crystal; symmetry; functional; result
V2MoSe4Te2; P-6m2; HSE06; magnetic moment 0.2 Bohr magnetons per atom
NaCuIn2Se4; C2; PBEsol; cell volume per atom 27 Å^3/atom